| compound | space group | method | remark | formation energy per atom [eV per atom] |
|---|---|---|---|---|
| Cu5Sn | R32 | AM05 | - | 0.03 |
| IrHgS4 | P2/m | rev-vdW-DF2 | doubtful: it includes the strain energy of another functional's geometry | -0.30 |
| Ti2Pt2InSb | I-42d | HSE06 | - | -0.94 |
| Mg2PdAu3Zn10 | Cm | r2SCAN | - | -0.24 |
| CoMo | R-3m | PBEsol | not the ground state | 0.26 |
| CaFe4Ge4La | P4/mmm | r2SCAN | doubtful: it includes the strain energy of another functional's geometry | -0.26 |
| AlCdSbSe | R3m | r2SCAN | - | -0.54 |
| Ag3Se4Zr | Pc | PBEsol | - | -0.36 |
| MoNb5W4 | P4/mmm | HSE06 | - | -0.05 |
| AgGaHg2Te4 | I-42m | PET-OMat-S (machine-learned potential) | - | -0.22 |
| AlCoMnTa | F-43m | HSE06 | - | -0.04 |
| BaGePd3 | Imma | HSE06 | - | -0.78 |
| Al2FeNi5 | I4/mmm | r2SCAN | - | -0.37 |
| Br4K2Pb | C2/m | HSE06 | - | -1.55 |
| Ba2MnN3 | P-1 | r2SCAN | doubtful: it includes the strain energy of another functional's geometry | -0.90 |
| AuFe2Zr3 | P4/mmm | MS-PBEl | doubtful: it includes the strain energy of another functional's geometry | -0.33 |
| Hf3ScGe4Sb4 | P-1 | PBEsol | - | -0.57 |
| PtS3SeTi | Pm | PBEsol | doubtful: it includes the strain energy of another functional's geometry | -0.83 |
| C26H26Br2N2O3 | P-1 | MS0 | doubtful: it includes the strain energy of another functional's geometry | -0.13 |
| Ga2VZn | I-4m2 | PET-MAD-S 1.6 (machine-learned potential) | - | -0.15 |
| AgBi4Ni | P4/mmm | r²SCAN+rVV10 | doubtful: it includes the strain energy of another functional's geometry | 0.10 |
| Ge6VZr2 | C222 | PET-OMat-S (machine-learned potential) | - | -0.39 |
| Co4Ga3Ta | I4/mmm | PBEsol | - | -0.37 |
| MnNi3Sc2 | Cmmm | PBEsol | - | -0.30 |